## pristine CoSi2(111) terminated by a complete Si–Co–Si triple layer, F atom (bonded to Mo; 3.7 Å above the adsorbate-free surface's top heavy atom; one of 2 alike) of intact adsorbed MoF6, coverage = 0.91/nm2
r2SCAN+rVV10 results
remark: partly dissociated, with a bond stretched by over 18%; at best metastable, as a reacted form is lower
d(F–Mo): 1.85 Å

## GaN(0001) with three OH and one H2O per four outermost Ga atoms, one on each, F atom (in F6Mo; bonded to Mo; accepting an H bond from O; one of 4 alike) of reacted MoF6 (turned into F6MoO (with O from the slab, on Ga)), coverage = 0.95/nm2
r2SCAN+rVV10 results
remark: the slab has an unscreened polarization field; the surface is metastable, as it has a lower form; other products may be lower
d(F–Mo): 1.89 Å
H···A distance as acceptor A in O–H···A: 1.91 Å
z coordinate relative to the highest non-hydrogen atom of the slab without adsorbate: 2.0 Å